DFT results

Within DFT (r2SCAN), aluminium in Fm-3m (under (110)[001] shear, all other stress components relaxed) (remark: past the first instability in r2SCAN) is found to have an interatomic distance of the Al-Al neighbours stretched most by the load at 21% strain in shear of 3.087 Å, an interatomic distance of the Al-Al neighbours stretched most by the load at 24.5% strain in shear of 3.144 Å, an interatomic distance of the Al-Al neighbours stretched most by the load at 28% strain in shear of 3.204 Å, an interatomic distance of the Al-Al neighbours stretched most by the load at 31.5% strain in shear of 3.268 Å and an interatomic distance of the Al-Al neighbours stretched most by the load at 35% strain in shear of 3.336 Å.